At the r²SCAN level, CsRbYInO<sub>4</sub> [P2/m, #10] shows a calculated lowest direct band-gap energy E<sub>dir</sub> of 3.311 eV.

According to rVV10, InSbGeTe4 [R3m] (remark: without LO-TO splitting) has an ω<sub>max</sub>(Γ) of 157 1/cm.